DFT results

## Ru(0001), with a quarter layer of O in hcp hollows (2×2), recoil ejection of O from the surface, outermost O atom held by 3 O-Ru bonds to the surface, recoil direction 50° from the outward normal with random open azimuth, 1.01 nm² cell, 0 K
r2SCAN molecular dynamics results
remark: this method missed its lab check on differences between elements' cohesive energies; may be off, as the trajectory didn't conserve energy well; a weaker kick sends it skimming sideways, and might free it in the end; from the kinematics of one elastic head-on hit from behind, so not a sputtering threshold
E_min for He ions to deliver the threshold recoil: 20.1 eV
E_min for Ne ions to deliver the threshold recoil: 13.1 eV
E_min for Ar ions to deliver the threshold recoil: 15.8 eV
E_min for Kr ions to deliver the threshold recoil: 24.0 eV
E_min for Xe ions to deliver the threshold recoil: 33.3 eV
knock-on threshold (incident electron energy): 86.7 keV